DFT results

At the HSE06 level, Zr on Hf's site next to a vacancy of O in monoclinic HfO2 (P21/c) (charge +1, spin 1/2, on the O site with 3 Hf at a mean 2.08 Å, about C1 symmetry, nucleus: Hf with 7 O at 2.05 to 2.25 Å, 3.4 Å from the atom with the most spin) (remark: the isotropic part lacks core polarization) shows an isotropic ¹⁷⁷Hf hyperfine coupling a of 14.0 MHz and an axial ¹⁷⁷Hf hyperfine coupling b (A∥ = a + 2b) of 0.39 MHz.